Calculated properties

According to rigid-ion Morse (force field), orthorhombic zinc aluminate (ZnAl2O4) [#63] has a lowest optical phonon frequency at Γ (imaginary shown as negative) of 91.81 1/cm.
According to GW (G0W0@r2SCAN), monoclinic Hf2TeSeH2Br2 [#6] has a calculated smallest direct gap of 2.785 eV and a median energy of optical transitions of 6.140 eV.
According to r2SCAN+D3(BJ), trigonal HfSn3S6Se2 [#156] (-1.5% biaxial strain in the (10-10) plane) has a V/N of 23.1 Å³/atom.
According to PBEsol, Sc4SiGe3 [Cm] has a lowest optical phonon frequency at Γ (imaginary shown as negative) of 114.7 1/cm.